DFT results

| compound | case | theory | remark | harmonic freq. (intensity-weighted avg.) [1/cm] |
|---|---|---|---|---|
| hydroxylated α-Al2O3(0001) (15.3 bridging OH/nm²) | band of the antisymmetric deformation of CH3 bonded to Si (6 modes per cell) at the reacting site before the step O-SiMe3* + Al2Me6 → O-Al2Me5* + SiMe4 (earlier: SiMe3(NMe2) binds at O-H and loses NMe2 as HNMe2), 1.4 nm² cell | rev-vdW-DF2 | such values missed their lab check in r2SCAN+rVV10 | 1443 |